r2SCAN gives orthorhombic ScFe2GeC in Cmcm, #63 a product of resistivity and electron mean free path along the least favourable axis of 36.7 ×10⁻¹⁶ Ω m².
r2SCAN gives monoclinic Cu10Zn in C2/m, #12 a mean Bader effective charge Q_B of Cu of -0.02 e and a mean Bader effective charge Q_B of Zn of 0.24 e.
r2SCAN gives orthorhombic Sc5Cr2C7 in Cmmm, #65 a product of resistivity and electron mean free path along the least favourable axis of 108 ×10⁻¹⁶ Ω m².
r2SCAN predicts that trigonal RbTl3(SeO4)2 in P-3m1, #164 has an electron occupation of the 4p subshell per selenium atom of 1.4, an occupied Se 4p band center relative to the valence band maximum of -5.38 eV, an electron occupation of the 2p subshell per oxygen atom of 4.9 and an occupied O 2p band center relative to the valence band maximum of -2.29 eV.
r2SCAN gives orthorhombic InAsO4 (indium orthoarsenate) in Cmcm, #63 an electron DOS mass m_de of 0.31 m_e, a conduction band effective density of states N_c at 300 K of 4.3e+18 cm^-3, a CB1–CB2 separation of 3.13 eV, a hole effective mass m_h* of 1.9 m_e, a density of states effective mass of holes of 2.2 m_e and a hole effective density of states (Nv) at 300 K of 8.5e+19 cm^-3.
r2SCAN predicts that monoclinic CaPd2F6 in C2/c, #15 has an electron occupation of the 4d subshell per palladium atom of 8.4, an occupied Pd 4d band center relative to the valence band maximum of -1.83 eV, an electron occupation of the 2p subshell per fluorine atom of 5.6 and an occupied F 2p band center relative to the valence band maximum of -4.81 eV.
r2SCAN predicts that trigonal TlInCr2O8 in P-3m1, #164 has an average Bader volume per Tl atom of 27.9 Å³, an average Bader volume per In atom of 11.4 Å³, an average Bader volume per Cr atom of 7.3 Å³ and an average Bader volume per O atom of 17.4 Å³.
HSE06 predicts that SbSeS5 in P1 has a theoretical smallest direct band-gap energy E_g,dir of 2.41 eV, a theoretical band gap in the presence of spin-orbit coupling of 2.35 eV and a theoretical min. direct gap (incl. SOC) of 2.35 eV.
r2SCAN+rVV10 shifted to the HSE06 gap predicts that K2CdTe2 in Ibam has a theoretical absorption threshold measured from the band-gap energy of 0.05 eV, an E_onset (direct absorption, α = 10/μm) of 3.32 eV, an α_direct at λ = 589 nm of 0.00 per μm and a η_max of an ideal 0.5 μm thick solar cell (direct transitions only) of 7.2 %.
r2SCAN shifted to the HSE06 gap gives monoclinic La3YN4 in P2/c, #13 a refractive index in the long-wavelength limit of 3.11, an electronic part of the relative permittivity (ε_el) of 9.69, a n at 589 nm of 2.73, a birefringence in the long-wavelength limit of 0.056, a refractive-index anisotropy at 589 nm of 0.094 and an E_onset (direct absorption, α = 1/μm) of 0.88 eV.
r2SCAN+SOC predicts that hexagonal Ba2InAlO5 in P63/mmc, #194 has a r2SCAN band gap with spin-orbit coupling of 2.46 eV.
r2SCAN gives PdSc3O6 in R-3 an electron occupation of the 4d subshell per palladium atom of 8.2, an occupied Pd 4d band center relative to the valence band maximum of -3.46 eV, an electron occupation of the 3d subshell per scandium atom of 1.2, an occupied Sc 3d band center relative to the valence band maximum of -3.83 eV, an electron occupation of the 2p subshell per oxygen atom of 5.0 and an occupied O 2p band center relative to the valence band maximum of -3.50 eV.